Computed values

At the PBEsol+SOC level, cubic uranium dodecaboride (Fm-3m) shows a D(E) averaged from about 0.4 eV below to about 0.4 eV above EF of 0.332 states/eV per atom. According to DFT (PBEsol), tetragonal ZnNi9Si2 (P4/mmm) has a D(E) averaged from about 0.4 eV below to about 0.4 eV above EF of 1.027 states/eV per atom.